Crystal  System  Method  Remark  Electromechanical coupling coefficient k_t² [%]
wurtzite GaN with 4.17% Zn and 4.17% Si on the cation sublattice  fully relaxed, single Ga44Zn2Si2N48 SQS  HSE06  not checked against measurements  1.6
wurtzite AlN with 8.33% Be and 8.33% Si on the cation sublattice  fully relaxed, single Al40Be4Si4N48 SQS  r2SCAN  the same calculation in r2SCAN+rVV10 missed its lab check  5.4
wurtzite GaN with 16.7% Zn and 16.7% Si on the cation sublattice  (0001)-oriented film at 0% biaxial strain, single Ga32Zn8Si8N48 special quasirandom structure  PBEsol  not checked against measurements  1.3
Sb-doped wurtzite AlN with Sb on 4.17% of cation sites  fully relaxed, single Al46Sb2N48 SQS  r2SCAN  the same calculation in r2SCAN+rVV10 missed its lab check  2.9